face-centered cubic Pt | r2SCAN+D3 | spin moment of Pt 0.00 μB